Within r²SCAN+U, Cr₂O(PO₄) (space group C2/c) is found to have a maximum magnetic moment on an individual atom of 3.05 μ_B, a μ_0M_s of 0.00 T and a magnetic energy difference ΔE = E_other − EFM (lowest-energy other order) of -96 meV per magnetic atom.

Within r²SCAN, Y3N (space group P6322) is found to have a maximum magnetic moment on an individual atom of 0.18 μ_B, a μ_0M_s of 0.27 T and an abs(P(EF)) of 54 %.

W₂Mo₂Mn₃ (space group P6/mmm) was studied in r²SCAN, where its maximum magnetic moment on an individual atom equals 2.57 μ_B, its μ_0M_s equals 0.00 T, its abs(P(EF)) equals 0.00 % and its magnetic energy difference ΔE = E_other − EFM (lowest-energy other order) equals -83 meV per magnetic atom.

LaNiB (space group P4/nmm) was studied in r²SCAN (remark: the magnetic order is undecided), where its maximum magnetic moment on an individual atom equals 0.29 μ_B, its μ_0M_s equals 0.00 T, its abs(P(EF)) equals 0.00 % and its magnetic energy difference ΔE = E_other − EFM (lowest-energy other order) equals -3 meV per magnetic atom.

KMn4As3 (space group P4/mmm) was studied in r²SCAN, where its maximum magnetic moment on an individual atom equals 3.96 μ_B, its μ_0M_s equals 0.00 T and its magnetic energy difference ΔE = E_other − EFM (lowest-energy other order) equals -388 meV per magnetic atom.

Cd₄Zn₇CoMo₁₂O₄₈ (space group P1) was studied in r²SCAN+U (remark: the magnetic order is undecided), where its maximum magnetic moment on an individual atom equals 2.59 μ_B, its μ_0M_s equals 0.04 T and its magnetic energy difference ΔE = E_other − EFM (lowest-energy other order) equals 0.0 meV per magnetic atom.

Within r²SCAN+U, CaFeScO₄ (space group Pnma) is found to have a maximum magnetic moment on an individual atom of 3.98 μ_B, a μ_0M_s of 0.00 T and a magnetic energy difference ΔE = E_other − EFM (lowest-energy other order) of -7 meV per magnetic atom.

Ni₂Fe₃AlO₈ (space group Imma) was studied in r²SCAN, where its maximum magnetic moment on an individual atom equals 3.74 μ_B, its μ_0M_s equals 0.00 T and its magnetic energy difference ΔE = E_other − EFM (lowest-energy other order) equals -206 meV per magnetic atom. Experiment gives NiFe1.50Al0.50O4 (alloy, Fd-3m) a saturation moment per atom of 0.141 μB (quenched from 1350 C, extrapolated to 0 K).

Within r²SCAN+rVV10, VPdCuP₂ (space group P2₁/m) (remark: the magnetic order is undecided) is found to have a maximum magnetic moment on an individual atom of 0.39 μ_B, a μ_0M_s of 0.00 T, an abs(P(EF)) of 0.00 % and a magnetic energy difference ΔE = E_other − EFM (lowest-energy other order) of -2 meV per magnetic atom.

Cu₂TiO₄ (space group P1) was studied in r²SCAN (remark: the magnetic order is undecided), where its maximum magnetic moment on an individual atom equals 0.61 μ_B, its μ_0M_s equals 0.00 T and its magnetic energy difference ΔE = E_other − EFM (lowest-energy other order) equals -57 meV per magnetic atom.

RhO(CO₂)₂ (space group P6₃/mmc) was studied in r²SCAN+rVV10 (remark: the magnetic order is undecided), where its maximum magnetic moment on an individual atom equals 1.05 μ_B, its μ_0M_s equals 0.16 T, its abs(P(EF)) equals 27 % and its magnetic energy difference ΔE = E_other − EFM (lowest-energy other order) equals 0.0 meV per magnetic atom.

Within r²SCAN, Hf₂Co₃Al (space group P-3m1) is found to have a maximum magnetic moment on an individual atom of 1.22 μ_B, a μ_0M_s of 0.27 T, an abs(P(EF)) of 99 % and a magnetic energy difference ΔE = E_other − EFM (lowest-energy other order) of 12 meV per magnetic atom.